Computed values

Task: estimate the r²SCAN result for the MgCo2S4(111) surface [Fd-3m, #227] (half a plane of Co termination above Mg).
Answer: direction-averaged surface stress (tensile positive) -0.3 N/m

Q: What does r²SCAN give for the Pt3Al(101) surface [I4/mcm, #140] (Pt termination above PtAl)?
A: The direction-averaged surface stress (tensile positive) is 2.9 N/m.

Task: estimate the r²SCAN result for the ZrPtZn5(112) surface [P4/mmm, #123] (2 Zn termination above ZrPtZn).
Answer: direction-averaged surface stress (tensile positive) 0.4 N/m

Q: What does r2SCAN+rVV10 give for the ordered Mg0.5Cd0.5Te(11-20) surface [P3m1, #156] (MgCdTe2 termination above MgCdTe2)?
A: The direction-averaged surface stress (tensile positive) is 0.3 N/m.

Task: estimate the r²SCAN result for the D019 Mg3Sn(10-10) surface (2 Mg termination above MgSn).
Answer: direction-averaged surface stress (tensile positive) 1.0 N/m

Task: estimate the r²SCAN result for the Chevrel phase YbMo6Se8(11-20) surface (half a plane of Se termination above half a plane of Se and Mo).
Answer: direction-averaged surface stress (tensile positive) 1.0 N/m

Q: What does r²SCAN give for the (11-20) surface of ZnAlAsSe [R3m] (ending in ZnAlAsSe over ZnAlAsSe)?
A: The direction-averaged surface stress (tensile positive) is 0.4 N/m.

Task: estimate the r²SCAN result for the orthorhombic FeB4(100) surface (half a plane of B termination above B).
Answer: direction-averaged surface stress (tensile positive) 1.3 N/m

Task: estimate the r²SCAN result for the NdRuAsO(100) surface [P4/nmm, #129] (NdRuAsO termination above NdRuAsO).
Answer: direction-averaged surface stress (tensile positive) 0.7 N/m

Task: estimate the r²SCAN result for the AgCu3F6(20-1) surface [C2/m, #12] (2 F termination above F, pattern: 2 of 2 that end so).
Answer: direction-averaged surface stress (tensile positive) 1.1 N/m

Q: What does r²SCAN give for the orthorhombic BaSi2(100) surface (Ba termination above Si)?
A: The direction-averaged surface stress (tensile positive) is 0.6 N/m.

Task: estimate the r²SCAN result for the La5Si3O(101) surface [I4/mcm, #140] (half a plane of La termination above La and Si).
Answer: direction-averaged surface stress (tensile positive) 0.4 N/m

Q: What does r2SCAN+rVV10 give for the Y4AuTe3(201) surface [Cmmm, #65] (Y termination above Y2AuTe3)?
A: The direction-averaged surface stress (tensile positive) is 1.3 N/m.

Q: What does r²SCAN give for the BaMg5Ag2(011) surface [Immm, #71] (half a plane of Ba termination above Mg)?
A: The direction-averaged surface stress (tensile positive) is 0.3 N/m.

Task: estimate the r²SCAN result for the Pb3ZrTi2O9(110) surface [Pmm2, #25] (half a plane of O termination above PbTiO, 2 O and PbZrO).
Answer: direction-averaged surface stress (tensile positive) 1.2 N/m

Q: What does r²SCAN give for the Ti5O9(001) surface [P-1, #2] (O termination above Ti2O and O)?
A: The direction-averaged surface stress (tensile positive) is 1.7 N/m.

Task: estimate the r²SCAN result for the B2 TiPt(310) surface (TiPt termination above TiPt).
Answer: direction-averaged surface stress (tensile positive) 1.2 N/m

Q: What does r²SCAN give for the Ba2NbN3(010) surface [C2/c, #15] (2 Ba termination above 2 N, 2 Ba and 2 N)?
A: The direction-averaged surface stress (tensile positive) is 1.1 N/m.

Task: estimate the r²SCAN result for the (100) surface of RuNbO4 [I41md] (ending in O over O and Ru2Nb2O4).
Answer: direction-averaged surface stress (tensile positive) 0.7 N/m

Q: What does r²SCAN give for the (100) surface of Cr2As [P4/nmm] (ending in Cr2As over Cr2As)?
A: The direction-averaged surface stress (tensile positive) is 0.6 N/m.

Q: What does r²SCAN give for the (10-10) surface of ZrAuZn4 [P6/mmm] (ending in 2 Zn over ZrAu)?
A: The direction-averaged surface stress (tensile positive) is 3.1 N/m.

Q: What does r²SCAN give for the MoPt2Si3(120) surface [Pmc21, #26] (Si termination above Mo)?
A: The direction-averaged surface stress (tensile positive) is 0.6 N/m.

Task: estimate the r²SCAN result for the K3(CO3)F(11-20) surface [R-3c, #167] (2 K termination above O).
Answer: direction-averaged surface stress (tensile positive) 0.1 N/m

Q: What does r²SCAN give for the LaY2Cu2Al7(0001) surface [R-3m, #166] (half a plane of Al termination above Y)?
A: The direction-averaged surface stress (tensile positive) is 2.0 N/m.

Q: What does r²SCAN give for the HfTiN(100) surface [Cmmm, #65] (Ti termination above Hf2N2)?
A: The direction-averaged surface stress (tensile positive) is 1.2 N/m.

Q: What does r²SCAN give for the (103) surface of LaPt2In7 [I4/mmm] (ending in half a plane of La over In)?
A: The direction-averaged surface stress (tensile positive) is 1.1 N/m.

Task: estimate the r²SCAN result for the Ta5Al3C(10-10) surface [P63/mcm, #193] (Al termination above Ta).
Answer: direction-averaged surface stress (tensile positive) 5.2 N/m

Q: What does r²SCAN give for the ordered Zr0.5Ti0.5N(10-11) surface [R-3m, #166] (half a plane of Zr termination above N)?
A: The direction-averaged surface stress (tensile positive) is 1.6 N/m.

Q: What does r2SCAN+rVV10 give for the BaSr2O(111) surface [Fd-3m, #227] (half a plane of Sr termination above Ba)?
A: The direction-averaged surface stress (tensile positive) is 0.1 N/m.

Q: What does r²SCAN give for the (010) surface of KCuNpS3 [Cmcm] (ending in K over 2 S)?
A: The direction-averaged surface stress (tensile positive) is -0.3 N/m.

Task: estimate the r2SCAN+rVV10 result for the GeTe2(100) surface [I-42d, #122] (half a plane of Te termination above Ge).
Answer: direction-averaged surface stress (tensile positive) 0.4 N/m

Task: estimate the r²SCAN result for the YZr3N4(201) surface [Cmmm, #65] (YZr3N4 termination above YZr3N4).
Answer: direction-averaged surface stress (tensile positive) 3.4 N/m